DFT results

ZrTe3 in P2_1/m, #11, point defect Ti(Zr), site fraction 1/8; r2SCAN+D3(BJ); substitution energy E_sub: 1.1 eV
SrCaI4 in P2/m, Te substituting for I (next to 1 Ca and 2 Sr), 1 in 16; HSE06+D3(BJ); substitution energy E_sub: 2.8 eV
La2NiGa8 in Cmmm, Sc substituting for La, 1 in 6; mBEEF (remark: doubtful: it includes the strain energy of another functional's geometry); substitution energy E_sub: -0.1 eV
NiPdHf2Si4 in Pm, #6, point defect Sb(Si) (site 4 of 4), site fraction 1/16; vdW-DF-C09 (remark: doubtful: it includes the strain energy of another functional's geometry); substitution energy E_sub: 0.7 eV
MgZn2O3 in Amm2, Fe substituting for Zn (site 3 of 4), 1 in 8; r²SCAN (remark: doubtful: it includes the strain energy of another functional's geometry); substitution energy E_sub: 0.9 eV
Ga5InN5As in Cm, #8, point defect Sn(Ga) (site 2 of 5), site fraction 1/15; PET-OMat-S (machine-learned potential); substitution energy E_sub: 1.5 eV
Mo3V3Si2 in R32, #155, point defect Sb(Si), site fraction 1/8; LDA (remark: doubtful: it includes the strain energy of another functional's geometry); substitution energy E_sub: 1.6 eV
SnWS2Se2 in P-6m2, #187, point defect Pb(Sn), site fraction 1/4; LDA (remark: doubtful: it includes the strain energy of another functional's geometry); substitution energy E_sub: 0.1 eV
Ga5In3Sb8 in P-4m2, #115, point defect Zn(In) (site 2 of 2), site fraction 1/6; GGA-PBEsol (remark: doubtful); substitution energy E_sub: 0.1 eV
In3BiSe6 in P2_1/m, #11, point defect Pb(In) (site 2 of 3), site fraction 1/12; r2SCAN+rVV10 (remark: doubtful: it includes the strain energy of another functional's geometry); substitution energy E_sub: 1.0 eV
AgEuP in P6_3/mmc, #194, point defect Bi(P), site fraction 1/8; GGA-PBEsol; substitution energy E_sub: 1.2 eV
NiPt2Co3Fe2 in C2, #5, point defect Ag(Ni), site fraction 1/4; MACE-MPA-0 (machine-learned potential); substitution energy E_sub: 1.2 eV
Sc5Si3 in P6_3/mcm, #193, point defect Ca(Sc) (8-fold site), site fraction 1/30; HSE; substitution energy E_sub: 1.4 eV
SnZrHfSe6, point defect Bi(Zr) in a sheet, site fraction 1/4; r²SCAN; substitution energy E_sub: 4.3 eV
MgScAu2Si2 in Amm2, Sn substituting for Si, 1 in 8; MACE-MPA-0 (machine-learned potential); substitution energy E_sub: 0.5 eV
InSc3S6 in R3, #146, point defect Se(S) (site 2 of 2), site fraction 1/24; r2SCAN+D3(BJ) (remark: doubtful: it includes the strain energy of another functional's geometry); substitution energy E_sub: 0.5 eV
TaCuRb2Se4 in P-1, #2, point defect Cd(Cu), site fraction 1/4; r²SCAN; substitution energy E_sub: 1.3 eV
Al5Ag3 in P4mm, #99, point defect Cd(Al) (site 5 of 5), site fraction 1/20; HSE; substitution energy E_sub: 0.2 eV
PtScY in P31m, #157, point defect Zr(Y), site fraction 1/9; GGA-PBEsol; substitution energy E_sub: 0.5 eV
AuAgF6 in P312, Cu substituting for Ag, 1 in 6; MACE-MPA-0 (machine-learned potential); substitution energy E_sub: -0.6 eV
rhombohedral FeBiO3, point defect As(Fe), site fraction 1/8; r2SCAN+rVV10; substitution energy E_sub: 2.7 eV
6H-ZnS in P6_3mc, #186, point defect Sc(Zn) (site 2 of 3), site fraction 1/18; PET-OMat-S+D3(BJ) (machine-learned potential); substitution energy E_sub: -1.3 eV
fluorite-type CoSi2 in Fm-3m, #225, point defect Ge(Co), site fraction 1/8; HSE; substitution energy E_sub: 2.1 eV
Zn4CsP3 in P4/mmm, #123, point defect Se(P) (8-fold site), site fraction 1/12; GGA-PBEsol (remark: doubtful); substitution energy E_sub: 0.0 eV